Calculated properties

crystal, symmetry, case, method, remark, result
NiTi2S4, C2/m, (101) surface, r2SCAN+rVV10, -, E_surf 0.70 J/m2
HfPd2Au, I4/mmm, -, PBE, -, volumetric mass density 14.47 g/cm3; energy relative to competing phases -3 meV atom⁻¹; E_coh 4.96 eV atom⁻¹; DOS at the Fermi level 0.32 per eV per atom
L21 ThAu2In, -, -, PBE, -, enthalpy of formation -0.65 eV atom⁻¹
YbGa5, I4/mmm, (116) surface, r2SCAN+rVV10, -, E_surf 0.92 J/m2
Pd8P, Cmmm, (010) surface, r²SCAN, -, E_surf 1.46 J/m2
ZnGa2ZrN4, R3m, -, DD-r2SCANH with spin-orbit coupling, -, lowest direct band-to-band transition energy minus band gap in DD-r2SCANH 0.21 eV
21-micron zincblende BN film with a doping level of 2 x 10^15 cm^-3, -, -, "PBE bands corrected to HSE06 with PBE electron-phonon scattering, in energy-diffusion and device equations", -, BV 6750 V
BiCuSe2, P6_3mc, -, r2SCAN+rVV10, -, volumetric mass density 7.41 g/cm3; energy relative to competing phases 25 meV atom⁻¹; E_coh 3.33 eV atom⁻¹
NiRhGa3, P3m1, -, PBE, -, magnetic moment 0.00 μB/atom
TlGa(BO3)2, R-3, -, r2SCAN+rVV10, -, volumetric mass density 6.60 g/cm3; E_coh 5.60 eV atom⁻¹
Ba5Nb2O10, C222_1, -, r²SCAN, -, calculated lowest direct bandgap 3.39 eV
SrNi2Si2, I4/mmm, "(103) surface, no spin", r²SCAN, -, E_surf 0.97 J/m2
FeAsP3, C2/c, -, HSE06, -, calculated lowest direct bandgap 1.81 eV
"HfO2: the (−111) surface of monoclinic HfO2 with 4 H added and 1 O removed, structure 6812c3", -, -, PBEsol, -, E − E_initial -2.13 eV
LaNiIn, P-62m, compare: structure, PBEsol, -, V_0 (PBEsol) 21.53 Å³ per atom; E_f (PBEsol) -0.478 eV atom⁻¹
"B(tBu)(SMe)2, 280 °C", -, -, B3LYP-D3(BJ) saddle energies with OrbMol vibrations in transition-state theory, -, log10 of the selectivity ratio in favor of oxide 0.67
"SnS, doped with 10^18.2 cm⁻³ Na, grown at 275 °C with anion share 1", -, -, HSE (33% exact exchange) defect energies in mass action, "in holes, at the solubility limit", base-10 logarithm of the doping limit per cm³ 18.88
Li2NiO2, P-3m1, -, r²SCAN, -, calculated lowest direct bandgap 2.98 eV
CsPt2Ag3, P6/mmm, -, PBE, -, mean atomic volume 22.7 Å³ per atom
CaDySi, Pnma, (100) surface, r²SCAN, -, E_surf 0.87 J/m2
SrAg2S2, I4_1/amd, -, r2SCAN+rVV10, -, volumetric mass density 5.24 g/cm3; energy relative to competing phases 15 meV atom⁻¹; E_coh 3.93 eV atom⁻¹
LaIr2Al2, P4/nmm, (101) surface, r²SCAN, -, workfunction 3.31 eV
CsTlF2, P2_1/m, -, r²SCAN, -, enthalpy of formation -2.34 eV atom⁻¹
"MgO: MgO with 2 B and 1 H added, and 3 Mg removed, in charge state −2, structure ccf459", -, -, PBEsol, -, E − E_initial -2.99 eV
SrPd3, Pm-3m, -, r²SCAN, -, mean atomic volume 18.6 Å³ per atom
CaY2CF4, P-3m1, -, r²SCAN, -, mean atomic volume 14.3 Å³ per atom
Na2Si2O5, P2_1/c, "neutral missing silicon atom, Si-rich", r²SCAN, -, energy of formation 13.49 eV
Y10Mg11In12O44, P-1, -, r²SCAN, -, energy relative to competing phases 50 meV atom⁻¹
ErYRh2, Fm-3m, -, r²SCAN, -, mean atomic volume 19.5 Å³ per atom
La2Co, I4/mcm, -, r²SCAN, -, enthalpy of formation 0.06 eV atom⁻¹
TbNiZn, Cmcm, -, r²SCAN, 4f levels left out, calculated E_g 0.00 eV
Mg2(difluoroterephthalate)(terephthalate)(pyrazine), -, -, r2SCAN-D4, -, −ΔE_ads(NF3) 22.0 kJ mol⁻¹; density (calc.) 0.716 g/cm3; D_i 8.98 Å; pore limiting diameter 6.8 Å